Computed values

MACE-MPA-0 (machine-learned potential) gives Ag₄VHf₅ [Cmmm, no. 65] (remark: doubtful: the cell and its end members may not have kept one structure) an excess enthalpy over a mechanical mixture of I4/mmm V₃Ag₂ and I4/mmm Hf₃Ag₂ of 11.12 meV per atom.